According to r²SCAN+SOC, a (110) slab of NbWMo2 [F-43m] (9.0-Å-thick slab) (remark: doubtful) has a density of states within about 0.2 eV of the Fermi level of 0.688 states/eV per atom.

At the DFT (r2SCAN) level, a (110) slab of BaCuMnSe3 [Cmcm] (11.4-Å-thick slab) shows a work function of 4.29 eV.

According to mBEEF, a (010) slab of AgAlS2 [Pna2_1] (11.8-Å-thick slab) (remark: doubtful: it includes the strain energy of another functional's geometry) has a surface energy of 0.46 J/m2.

According to PET-OMat-S (machine-learned potential), a (101) slab of NiCuIn4 [P4/mmm] (3.6-Å-thick slab) has a surface energy of 0.63 J/m2.

At the WC level, NbWMo2Te8 [P-6m2] shows a density of states within about 0.4 eV of the Fermi level of 0.304 states/eV per atom.

According to DFT (LDA), the (11-20) surface of IrCo3Ni [R3m] (6.4 Å film) has a magnetic moment of 1.16 μB/atom.

According to HSEsol, In8As2PSb5 [Cm] (remark: doubtful: it includes the strain energy of another functional's geometry) has an energy of mixing from In8P3Sb5 and In8As3Sb5 in the Cm structure of 0.421 meV/atom.

At the DFT (r2SCAN) level, a neutral Ni vacancy (site 3 of 3) in Mn3FePt2Ni6 [Pmm2] (24-atom cell) shows a density of states within about 0.4 eV of the Fermi level of 0.573 states/eV per atom, a spin polarisation near the Fermi level of -36.37 %, a net spin moment of the cell of 38.36 μB and a largest spin moment on one atom of 3.923 μB.

At the DFT (r2SCAN) level, MgZnO2 [Pm] shows a lattice constant a of 5.153 Å, a lattice constant b of 6.511 Å and a lattice constant c of 5.637 Å.

According to DFT (r2SCAN), neutral boron in an interstitial position (B_i) in Ti6NO [P-31c] (supercell of 64 atoms) has a largest shift of a host atom of 0.032 Å.

According to HSE12s+SOC, BaMgAuZn [R3m] has a density of states within about 0.2 eV of the Fermi level of 0.464 states/eV per atom and a mean Fermi velocity of 6.516 10⁵ m/s.

At the DFT (LDA) level, the (100) surface of Nb2Al3 [C2/m] (6.9 Å film) shows a density of states within about 0.2 eV of the Fermi level of 0.519 states/eV per atom.

At the mBEEF level, lead incorporated on the titanium sublattice (Pb_Ti) (site 2 of 2) in Ti4MnSe8 [R-3m] (1 of 16 replaced) (remark: doubtful) shows a spin polarisation near the Fermi level of 55.28 % and a net spin moment of the cell of 25.89 μB.

At the hybrid DFT (HSE06) level, Ti3Co [Cmcm] shows a density of states within about 0.4 eV of the Fermi level of 0.789 states/eV per atom.

At the SOGGA level, chromium incorporated on the iron sublattice (Cr_Fe) in ZrFe3B2 [P6/mmm] (1 of 18 replaced) (remark: doubtful: it includes the strain energy of another functional's geometry) shows a substitution energy of 0.61 eV.

According to PET-OMAD-S (machine-learned potential), the (001) surface of TiPSe [Immm] (12.0 Å film) has a surface energy of 1.32 J/m2.